Simulation summary

According to HSE06+D3, a sheet of InScS3 (P21/m, No. 11) (2 layers) has a computed smallest direct gap of 3.124 eV and a hole mass (harmonic mean over directions) of 0.873 m_e.
According to DFT-LDA, V6AlSn (Pm-3) (remark: doubtful: the average over energy may be far from the value at the Fermi level itself, and can even change the other way) has a density of states within about 0.4 eV of the Fermi level of 1.442 states/eV per atom.
At the HSE12s level, a sheet of ZrSnSe4 shows a computed widest gap near the Fermi level of 1.179 eV and a computed gap between filled and empty levels of 1.179 eV.
According to MACE-MPA-0 (machine-learned potential), a chlorine-on-oxygen substitution (Cl_O) in Y2La2Ge2O (I4/mmm, No. 139) (1 in 5) has a substitution energy of 4.59 eV.
At the vdW-DF3-opt2 level, a (11-20)-oriented Pd5Ir surface (P-6m2, No. 187) (8.2 Å film) (remark: doubtful: it includes the strain energy of another functional's geometry) shows a surface energy of 2.12 J/m².
At the r²SCAN level, a tellurium-on-selenium substitution (Te_Se) (site 4 of 5) in ordered HfS0.75Se1.25 (P3m1, No. 156) (1 in 20) shows a computed widest gap near the Fermi level of 0.428 eV and a computed gap between filled and empty levels of 0.428 eV.
According to GGA-PBEsol, a gallium-on-germanium substitution (Ga_Ge) in Nb2BGe (P63/mmc, No. 194) (1 in 8) has a density of states within about 0.4 eV of the Fermi level of 0.432 states/eV per atom.
At the PET-OMat-S (machine-learned potential) level, Ir5Ni (Pm) shows a volume of 14.1 Å³ per atom.
According to TASK, the (110) surface of ThRhSb (F-43m) (11.7 Å film) has an electron affinity of 2.62 eV.
At the MACE-MPA-0 (machine-learned potential) level, a neutral silicon-on-platinum antisite defect (Si_Pt) (site 1 of 2) in Pt4HfScSi2 (Amm2, No. 38) (32-atom cell, from the pure elements) shows a formation energy of 1.59 eV.
According to PET-MAD-S 1.6 (machine-learned potential), a neutral gold-site vacancy (V_Au) in AuInBaGe2 (I4mm, No. 107) (25-atom cell, from the pure elements) has a formation energy of 1.62 eV.
At the r²SCAN level, a manganese-on-cobalt substitution (Mn_Co) (site 3 of 3) in PdCo5Fe6 (P-3m1, No. 164) (1 in 15) shows a density of states within about 0.4 eV of the Fermi level of 0.562 states/eV per atom, a spin polarisation near the Fermi level of -51.13 %, a net spin moment of the cell of 83.81 μB and a largest spin moment on one atom of 3.163 μB.
At the PET-OMat-S+D3(BJ) (machine-learned potential) level, ordered CdS0.2Te0.8 (Cm, No. 8) shows a volume of 32.5 Å³ per atom.
At the GGA-PBEsol level, MoTa2HfC3 (Cm, No. 8) shows a volume of 12.1 Å³ per atom.
At the HSE level, Mg substituting for In in Zr6AgIn (Pm-3) (1 in 4) shows a density of states within about 0.4 eV of the Fermi level of 0.761 states/eV per atom.
At the vdW-DF level, a zinc-on-indium substitution (Zn_In) (next to 2 In and 10 Sr) in In3Sr7O2 (P2/m, No. 10) (1 in 6) (remark: doubtful: it includes the strain energy of another functional's geometry) shows a substitution energy of 0.86 eV.
At the r²SCAN level, a (11-20)-oriented Ga3InN2Sb2 surface (R3m, No. 160) (5.7 Å film) shows a surface energy of 0.28 J/m².
At the HISS level, CaCO3 (P-1) shows a computed smallest direct gap of 8.137 eV.
At the HSE03 level, the (010) surface of Rb4IrO4 (C2/m) (6.5 Å film) (remark: doubtful: it includes the strain energy of another functional's geometry) shows a surface energy of 0.42 J/m².
At the r²SCAN level, VNbCdO6 (Amm2, No. 38) (remark: doubtful) shows a hole mass (harmonic mean over directions) of 2.109 m_e.
At the HSE level, a neutral tellurium-site vacancy (V_Te) (site 3 of 8) in ordered Cd0.875Zn0.125Te (P3m1, No. 156) (48-atom cell) shows a computed widest gap near the Fermi level of 1.422 eV and a computed gap between filled and empty levels of 1.422 eV.
According to r²SCAN, a neutral S vacancy in Pb2SSe (P4/mmm) (32-atom cell, from the pure elements) has a formation energy of 2.30 eV.
At the HSE level, neutral interstitial hydrogen (H_i) in WTa6C7 (P-1, No. 2) (42-atom cell) shows a density of states within about 0.4 eV of the Fermi level of 0.268 states/eV per atom.
At the SCAN level, BiSb3 (R-3m, No. 166) shows a volume of 31.6 Å³ per atom.
According to HSE, a neutral arsenic-site vacancy (V_As) (site 2 of 3) in Al5GaAs3Sb3 (Pm, No. 6) (24-atom cell) (remark: doubtful: the moment doesn't fit the electron count, so bands are partly filled on this k-mesh) has a computed gap between filled and empty levels of 0.000 eV, a net spin moment of the cell of 0.750 μB and a largest spin moment on one atom of 0.057 μB.
At the r2SCAN+rVV10 level, a copper-on-manganese substitution (Cu_Mn) in MnMgC2O6 (R-3, No. 148) (1 in 4) (remark: doubtful: the moment doesn't fit the electron count, so bands are partly filled on this k-mesh) shows a net spin moment of the cell of 15.75 μB and a largest spin moment on one atom of 4.397 μB.
According to r²SCAN, a platinum-on-cobalt substitution (Pt_Co) (14-fold site) in Al6Co5 (C2/m, No. 12) (1 in 15) has a lattice constant a of 6.891 Å, a lattice constant b of 12.03 Å, a lattice constant c of 4.025 Å, a mean distance from the doped site to its 14 nearest neighbours of 2.656 Å and a change in volume per atom of 1.487 %.
At the r2SCAN+rVV10 level, a (110)-oriented Co4TaTi5 surface (P4/mmm, No. 123) (8.3 Å film) (remark: doubtful) shows a magnetic moment of 0.10 μB per atom.
According to r²SCAN, a (010)-oriented ZnCdSSe surface (Pm, No. 6) (10.1 Å film) has an ionization energy of 6.08 eV.
At the r²SCAN level, a (11-20)-oriented VS surface (P-6m2, No. 187) (10.9 Å film) (remark: doubtful) shows a surface energy of 0.93 J/m².
Measurements on undoped ZnCu2SiS4 (orthorhombic, wurtzite-derived, Pmn21) find a band gap of 3.25 eV. According to HSE, a nickel-on-copper substitution (Ni_Cu) in wurtz-stannite ZnCu2SiS4 (1 in 8) has a computed widest gap near the Fermi level of 2.480 eV, a computed gap between filled and empty levels of 2.480 eV, a net spin moment of the cell of 1 μB and a largest spin moment on one atom of 0.941 μB.
According to GGA-PBEsol, Ge5C3 (I-42m, No. 121) has a formation energy of 0.52 eV per atom.